We ran vdW-DF2 on a Ga₂BN₃(100) slab (Imm2) (5.9 Å slab) and found that its ionization potential is 5.72 eV.